First-principles data

| compound | space group | system | experiment | method | calculated smallest direct gap [eV] |
|---|---|---|---|---|---|
| monoclinic CuP₂ | #14 | - | - | HSE06+D3(BJ) | 1.592 |
| tetragonal ScAlN₂ | #129 | (100) surface plane, 12.3 Å thick film | - | HSEsol | 1.765 |
| cubic CdHfF₆ | #225 | (001) surface plane, 8.4 Å thick film | - | HSE06 | 7.532 |
| monoclinic Ga₂Se₃ | #12 | - | Ga2Se3 (α, sphalerite, F-43m): smallest direct gap 2.1 eV | rVV10 | 0.762 |
| Cd3SnSe4 | I-42m | (100) surface, 9.4 Å film | - | HISS | 0.669 |
| In₄P₃As | - | thin film exposing the (112̄0) face, ~10 Å thick ({110} of the parent cubic lattice), outermost As replaced by Sb | - | HSEsol | 1.638 |
| hexagonal NaO | #194 | (112̄0) surface plane, 7.4 Å thick film | - | HSE06 | 2.856 |
| monoclinic Cd₂ZnWO₆ | #14 | (010) surface plane, 5.5 Å thick film | - | r2SCAN | 2.597 |
| trigonal HgZn₂S₂Se | #156 | (112̄0) surface plane, 4.0 Å thick film | - | HSE06 | 2.967 |
| monoclinic ZrSn₂S₅Se | #8 | 2D sheet, 2L | - | HSE06+D3 | 1.700 |
| CdInSbSe | - | (11-20) film, about 9 Å thick (on the ordered crystal's own axes), with P for the outermost Sb | - | HSE06 | 1.736 |
| PbSnS2 | P21/c | sheet, 2 layers | - | evGW0@PBEsol | 2.069 |